DFT results

zinc-blende InP (space group F-43m), Ga on P's site, net spin 2 μB at charge 0 and 1 μB at charge -1 by r2SCAN meta-GGA (remark: the spin is unsure; such barriers missed their lab check, and real ones can be far lower) → Marcus capture barrier (electron capture at charge 0) 0.07 eV, Marcus capture barrier (hole capture at charge -1) 0.15 eV
bare (110) face of molybdenum, reaction HfCp2Cl2 → Hf(C5H5)2Cl* + Cl* (HfCp2Cl2 = dichlorobis(cyclopentadienyl)hafnium), A = 1.12 nm² per cell by optB88-vdW//r²SCAN+rVV10 (remark: not checked against measurements) → reaction energy (from the separated reactants to the adsorbed products) -2.14 eV
model of the native oxide film on cobalt, wurtzite CoO(0001) with bridging OH at a surface density of 5.7 nm⁻², reaction [C2H3O2]* + MoCl5 → Cl* + [C2H3O2]MoCl4* at a full inhibitor layer of acetic acid (bound by AcOH + OH* → C2H3O2* + H2O; 5.7 per nm²), less one molecule per cell,, 10 Pa gas pressure, 1.40 nm² cell by transition-state theory on r²SCAN+rVV10 (remark: not checked against measurements; from a constrained structure, not a true saddle; its electronic state is in doubt; with estimated vibrations) → log10 of the prefactor of the reaction from the adsorbed state in s⁻¹ (400 °C) 13.2, log10 of the rate constant of the reaction from the adsorbed state in s⁻¹ (400 °C) 9.6
the gas-phase addition VOCl3 + SiH4 → VH(SiH3O)Cl3 by transition-state theory with Eckart tunneling on PW6B95-D3(BJ)//ωB97X-D3(BJ) (remark: not checked against measurements; may be far slower at low pressure) → log10 of the rate constant in cm³ molecule⁻¹ s⁻¹ (100 °C, high-pressure limit) -27.2, log10 of the rate constant in cm³ molecule⁻¹ s⁻¹ (200 °C, high-pressure limit) -24.2, log10 of the rate constant in cm³ molecule⁻¹ s⁻¹ (300 °C, high-pressure limit) -22.3, log10 of the rate constant in cm³ molecule⁻¹ s⁻¹ (400 °C, high-pressure limit) -20.8